Simulation summary

| Compound | Space group | Case | Theory | Remark | Result |
|---|---|---|---|---|---|
| MnNi5 | P-62m | - | MEAM (force field) | - | volume 11.2 Å³ per atom |
| BaRuO4 | I41/a | - | LAK | not the ground state; doubtful: it includes the strain energy of another functional's geometry | formation energy -1.97 eV per atom |
| SrGaSi(11-20) slab | P-6m2 | 10.4 Å thick | r2SCAN | - | work function 3.67 eV |
| Mg2Pd4In3 | P-3m1 | Au atom occupying a Pd lattice site (14-fold site), substituted fraction x = 1/16 | HSE06 | - | density of states within about 0.4 eV of the Fermi level 0.279 states/eV per atom |
| MnSnSe4 | C2/m | nanosheet, 1-layer | LDA | - | density of states within about 0.2 eV of the Fermi level 0.290 states/eV per atom; spin polarisation near the Fermi level -28.18 %; largest spin moment on one atom 2.747 μB |
| TaCo3 | P63/mmc | Rh substituting for Co, 1 in 18 | SOGGA11 | - | density of states within about 0.4 eV of the Fermi level 1.101 states/eV per atom |
| ZnAl2Se3Te | P1 | Ag atom occupying a Zn lattice site, substituted fraction x = 1/5 | PET-OMat-S (machine-learned potential) | - | substitution energy 1.20 eV |
| LaPt | - | (110) surface slab, ≈13 Å thick, La → Sc substitution at the outermost La sites | PBEsol | - | work function 4.06 eV |